Simulation summary

Compound  Symmetry  Functional  Remark  Result
orthorhombic Cs5GeP3  Pnma  r²SCAN+rVV10  -  stiffness coefficient c11 37.1 GPa; stiffness coefficient c12 16.4 GPa; stiffness coefficient c13 8.5 GPa; stiffness coefficient c22 31.7 GPa; stiffness coefficient c23 13.0 GPa; stiffness coefficient c33 26.9 GPa
monoclinic AuLa2As2O  C2/m  r2SCAN  elastically unstable  stiffness coefficient c46 -28.6 GPa